## O hopping along Si³⁺-Si³⁺-O at a Si(001)/SiO2 interface, model B (entry 1: Si-Si 2.26 Å, Si-O-Si 123°) at -6.0% strain
r2SCAN (CP2K, on a learned potential's structure) results
site energy difference (final site minus initial site): 6.46 eV
migration barrier: 7.04 eV